Computed values

The band of the Mo-Cl stretch of Cl bonded to Mo (one mode per cell) at the reacting site after the step O-H* + O-MoCl4* → (O)2MoCl3* + HCl (earlier: MoCl5 binds at O-H and loses Cl as HCl) on amorphous SiO2 with 4.1 OH per nm² (1.5 nm² cell) was studied in PBEsol (remark: not checked against measurements; one small patch, and a learned potential made the glass; another conformer than in r2SCAN+rVV10; the product may have lower forms; less sure, as it couples to atoms that were held), where its IR intensity per cell with the field normal to the surface equals 27 km/mol.